Compound & Space group & Functional & Result \\
\hline
Hf2RhIr & Cmcm & DFT (r2SCAN) & lightness in the CIE L*a*b* color space 75; a* value 1; b* 5; chroma C* 5 \\
tetragonal Sn₃YLa₁₂ & No. 123 & DFT (r2SCAN) & calculated bandgap energy 0.00 eV \\